Cr3B2 [P4/mbm], (101) surface, 6.3 Å film by PBEsol (remark: doubtful) => ⟨d$_{NN}$⟩ 1.987 Å, slab thickness d between the centres of the outermost atoms 5.668 Å, min. internuclear distance 1.736 Å
monoclinic Sr$_{4}$Sn$_{2}$Bi$_{5}$ [P2/m, No. 10], (001) face, 9.9 Å film by r2SCAN => ⟨d$_{NN}$⟩ 3.170 Å, slab thickness d between the centres of the outermost atoms 7.938 Å, min. internuclear distance 2.967 Å